Calculated properties

Y4C2Sb (space group #63); r2SCAN; asymmetry parameter of the electric field gradient at C 0.57; antimony electric field gradient (Vzz) -9.93 ×10²¹ V/m²; asymmetry parameter of the electric field gradient at Sb 0.04; unsigned quadrupole coupling constant (QCC) of Sb 130 MHz; frequency of the uppermost Sb NQR line 39.1 MHz
C11H15N5O6 (space group P21); r²SCAN+rVV10 shifted to the HSE06 gap; Abbe no. 5.4
YScIrO6 (space group #163), 193Ir Mössbauer spectroscopy; r2SCAN; QS(Ir) 0.13 mm/s; iridium electric field gradient (Vzz) 0.81 ×10²¹ V/m²; asymmetry parameter of the electric field gradient at Ir 0.36
LiPb(CO3)2 (space group R-3); r²SCAN shifted to the HSE06 gap; index of refraction at 589 nm 1.84; refractive-index anisotropy at 589 nm 0.279; photon energy at which the direct absorption coefficient reaches 1 μm⁻¹ 1.21 eV
RbLiHg2F8 (space group #2); r2SCAN; asymmetry parameter of the electric field gradient at Li 0.84
Zr2Mn3Ru (space group P63/mmc); r²SCAN+SOC; MAE/V 0.13 MJ/m³; magnetic anisotropy energy (MAE) 0.026 meV per magnetic atom
Ti3Mo2Au (space group #123), 197Au Mössbauer spectroscopy; r2SCAN; QS(Au) -3.03 mm/s; gold electric field gradient (Vzz) -28.6 ×10²¹ V/m²; asymmetry parameter of the electric field gradient at Au 0.00
Ta3VMoSe10 (space group R3m); r²SCAN+SOC; spin magnetization 0.12 T
Ni(CO3)(O2) (space group P1); r²SCAN+U+rVV10; conduction-band effective mass at 7° to the b direction 9.9 mₑ; effective mass of electrons at an angle of 10° to the crystallographic a axis 24 mₑ
Sr2Ni15Zn2 (space group #166); r²SCAN+SOC; MAE/V 2.03 MJ/m³; magnetic anisotropy energy (MAE) 0.21 meV per magnetic atom; anisotropy field 15 T; magnetic hardness parameter κ 4.69; theoretical (BH)_max 23 kJ/m³
Y8PdZn2 (space group #12); r2SCAN; N(EF) 0.69 per eV per atom; Sommerfeld parameter γ from the bare DOS at EF 17.8 mJ/(mol K²)
La2Pt15Au2 (space group #166); r2SCAN; gold electric field gradient (Vzz) 15.1 ×10²¹ V/m²; asymmetry parameter of the electric field gradient at Au 0.00
K3Ce3PuS8 (space group R-3m); r²SCAN+rVV10; avg. Bader charge (K) 0.82 e; avg. Bader charge (Ce) 1.93 e; avg. Bader charge (Pu) 1.89 e; avg. Bader charge (S) -1.27 e
Ba8CuIn2 (space group C2/m); r2SCAN; copper electric field gradient (Vzz) 1.72 ×10²¹ V/m²; asymmetry parameter of the electric field gradient at Cu 0.07; unsigned quadrupole coupling constant (QCC) of Cu 9.16 MHz; frequency of the uppermost Cu NQR line 4.58 MHz; indium electric field gradient (Vzz) -6.63 ×10²¹ V/m²; asymmetry parameter of the electric field gradient at In 0.88
Cu2GaBS4 (space group I-4); r2SCAN; polaron-renormalised hole mass 1.3 mₑ
CrV2Te4 (space group #12); r²SCAN+SOC; local orbital moment on Cr with [−0.24 0 1] as the spin quantisation axis 0.032 μB; local orbital moment on V with [−0.24 0 1] as the spin quantisation axis -0.013 μB; Cr orbital moment for magnetization along the b axis 0.023 μB
Cd5OS4 (space group #119), nitrogen substituting for oxygen (NO); HSE06; (0/-) acceptor level above the valence band 1.60 eV; (0/-) acceptor level below the conduction band 0.14 eV
MnGa2AsO8 (space group Cmmm); HSE06; size of the largest magnetic moment inside any manganese atomic sphere 2.71 μB; size of the largest magnetic moment inside any oxygen atomic sphere 0.56 μB
K3MnH5 (space group #140); r²SCAN+SOC; MAE/V -0.0033 MJ/m³; magnetic anisotropy energy (MAE) -0.0033 meV per magnetic atom
FePdPtAg (space group P4mm); r2SCAN; platinum electric field gradient (Vzz) 5.46 ×10²¹ V/m²; asymmetry parameter of the electric field gradient at Pt 0.00; silver electric field gradient (Vzz) -0.75 ×10²¹ V/m²
Sn3As2Te2S4 (space group #166); r²SCAN+SOC (remark: The undoped crystal's own electrons and holes change the coefficient by 10 μV/K or more up to 10¹⁸ per cm³ at 300 K, up to 10¹⁹ at 600 K and up to 10²⁰ at 900 K, and the second set's often at heavier doping and lower temperature too. Those values hang on the gap, and on giving electrons and holes the same relaxation time. r2SCAN usually makes a gap too narrow. HSE06 gives these bands a gap of 0.18 eV); σcc/τ at zero doping and T = 300 K 0.21 ×10¹⁸ per Ω m s; σcc/τ at zero doping and T = 600 K 1.3 ×10¹⁸ per Ω m s; σcc/τ at zero doping and T = 900 K 3.3 ×10¹⁸ per Ω m s
Y2Ru3Ir (space group #166); r2SCAN; asymmetry parameter of the electric field gradient at Ru 0.18
K(O2)4 (space group #1); r2SCAN; total magnetic moment per atom 0.33 Bohr magnetons per atom
MnTa2Se5 (space group #63); r²SCAN+SOC; MAE/V 0.015 MJ/m³; magnetic anisotropy energy (MAE) 0.017 meV per magnetic atom
Y2(CO3)3 (space group I213); r2SCAN; rms atomic displacement of yttrium per Cartesian direction at 0 K 0.037 angstrom; rms atomic displacement of carbon per Cartesian direction at 0 K 0.054 angstrom; rms atomic displacement of oxygen per Cartesian direction at 0 K 0.066 angstrom
BaPdO3 (space group P63cm), at 300 K; r2SCAN; Γ_4ph as a percentage of Γ_total for heat-carrying phonons 5
Ca2Nb2O7 (space group Fd-3m), O vacancy, site 8a at 0.12 0.12 0.12; r²SCAN with HSE06 band edges (remark: further charges may be stable; The perfect crystal gains by a distortion that a defect or a carrier set off in another calculation, so it is probably unstable at 0 K, and these numbers are for the undistorted form); (2+/0) transition level above the valence band 2.56 eV; (2+/0) transition level below the conduction band 0.36 eV
titanite-type CaAlTaO5, manganese substituting for tantalum (MnTa), in the growth limit that most favours this defect; r²SCAN with HSE06 band edges; ΔHf (EF = E_VBM + Eg/2) 0.57 eV
HgCrF6 (space group #2); r²SCAN+U; n-type DOS effective mass 12 mₑ; Nc at 300 K 1e+21 cm^-3; energy difference from the first conduction band to the next with the same spin 1.82 eV; E_CBM(opposite spin) − E_CBM 1.37 eV; hole effective mass mp* 3.8 mₑ; mh* (DOS) 2.7 mₑ
Ba2BN2F (space group #62), for T = 300 K; r2SCAN; phonon thermal conductivity 2.0 W/mK; monoisotopic lattice thermal conductivity 2.1 W/mK; lattice contribution to the thermal conductivity with 100 nm grains 1.6 W/mK; lattice thermal diffusivity 1.2 mm²/s; anharmonic phonon linewidth as a percentage of phonon frequency (weighted by heat capacity) 3.0
Y5HgSe4 (space group #87); r²SCAN+rVV10; mercury electric field gradient (Vzz) 1.08 ×10²¹ V/m²; asymmetry parameter of the electric field gradient at Hg 0.00; unsigned quadrupole coupling constant (QCC) of Hg 10.1 MHz; frequency of the uppermost Hg NQR line 5.03 MHz
V5Mn4Fe (space group #123); r²SCAN+SOC; m_orb(Fe) for M ∥ c 0.042 μB; Fe orbital moment for magnetization along the a axis 0.041 μB